DFT results

compound, space group, system, method, remark, result, expt.
Hg3Zn2S5, "Cm, no. 8", "neutral S vacancy (site 4 of 5), 30-atom cell", PBEsol, -, average nearest-neighbor outward relaxation at the defect site -0.426 Å; maximum host-atom displacement 0.802 Å, -
Ta2WMo6, -, "(100) film, about 12 Å thick (on the ordered crystal's own axes), with Nb for the outermost Mo", r2SCAN, -, work function 3.54 eV, -
Ni4AlGe, Pmc21, "In substituting for Al, 1 in 4", PET-OMat-S (machine-learned potential), -, ΔE_sub 1.65 eV, -
Ni5Si2, Cccm, -, LDA, -, electronic density of states near the Fermi level (within about 0.4 eV) 0.607 states/eV per atom, -
Ti4VIr3, "I4/mmm, no. 139", -, PBEsol, -, elastic modulus C33 378.9 GPa; elastic modulus C44 83.81 GPa; Hill-averaged Poisson ratio 0.330; longitudinal wave velocity of the polycrystalline aggregate 5.396 km s⁻¹; transverse elastic wave velocity in the polycrystal 2.718 km s⁻¹; Debye temperature from elastic constants 373.2 K, -
GaAlSe3, -, "neutral Al-on-Ga antisite defect in a sheet, 60-atom cell", r2SCAN+D3(BJ)-ATM, -, E_vac − E_CBM 3.92 eV, -
Nb2In, "I4/mmm, no. 139", "neutral Nb vacancy, 27-atom cell", HSE06, -, electronic density of states near the Fermi level (within about 0.4 eV) 0.593 states/eV per atom, -
ZnSe(11-20) surface, "R3m, no. 160", 4.0 Å film, HISS, -, calculated lowest direct band-gap energy E_dir 3.944 eV, ZnSe (F-43m): band gap = 2.7 eV (p-type)
In3AsS2, "Immm, no. 71", -, PBEsol, -, volume 21.9 Å³ per atom, -
VMo6(10-11) surface, "R-3m, no. 166", 7.5 Å film, HSE12s, -, work function 4.04 eV, -
NiPt, "C2/m, no. 12", "neutral Ni vacancy (next to 4 Ni and 8 Pt), 32-atom cell, Ni-rich", HSE06, doubtful: it includes the strain energy of another functional's geometry, defect formation enthalpy ΔHf 1.07 eV, -
Rb2VSe5, "C2, no. 5", -, HISS, not the ground state, largest local spin magnetic moment μ_spin 1.202 Bohr magnetons, -
Ti2TaC2N, "P-3m1, no. 164", "neutral N-on-C antisite defect, 24-atom cell", PBEsol, -, electronic density of states near the Fermi level (within about 0.4 eV) 0.356 states/eV per atom, -
InGaTe3, "C2, no. 5", -, HISS+SOC, -, calculated band gap 1.28 eV, -
Ca2ZnGa6(110) surface, "C2/m, no. 12", 5.0 Å film, r2SCAN, -, ⟨dNN⟩ 2.623 Å; distance between the top and bottom atomic planes of the slab 3.674 Å; shortest interatomic distance d_min 2.517 Å, -
CdNb2O6, "C2/m, no. 12", -, r2SCAN, -, K0 116 GPa, -
Cs3MnH5, I4/mcm, "Rb substituting for Cs (8-fold site), 1 in 12", r2SCAN+rVV10, -, ΔE_sub 0.10 eV, -
Nb4Ru5Zn(110) surface, "P4/mmm, no. 123", 6.7 Å film, HSE06, doubtful: it includes the strain energy of another functional's geometry, surface energy γ 2.26 J/m², -
Sc2RuGeSi, "C2/m, no. 12", -, PET-OMat-S (machine-learned potential), -, formation energy -0.86 eV atom⁻¹, -
SrMgZn(11-20) surface, "P-6m2, no. 187", 12.0 Å film, HSE06, doubtful: it includes the strain energy of another functional's geometry, surface energy γ 0.63 J/m², -
CoPS3, "C2/m, no. 12", "2D sheet, 2 layers", r2SCAN+rVV10, -, ⟨dNN⟩ 2.152 Å; thickness between the outermost atoms 8.883 Å; average interlayer distance d 6.037 Å, -
V4MnIr5, "P4/mmm, no. 123", -, GAM, doubtful, formation energy -0.37 eV atom⁻¹, -
Mo6C2AsP, "Amm2, no. 38", -, HSE06, -, calculated band gap 0.00 eV, -
MgY2Ga2(100) surface, "P4/mbm, no. 127", 3.7 Å film, HSE06, -, work function 3.04 eV, -